{"formula": "Nb6Cu7", "sg": "R-3m, no. 166", "xc": "DFT (PBEsol)", "remark": "without LO-TO splitting", "highest zone-center phonon [cm-1]": 316}
{"formula": "TiNbGe", "sg": "I4/mmm, no. 139", "xc": "DFT (PBEsol)", "remark": "without LO-TO splitting", "highest zone-center phonon [cm-1]": 310}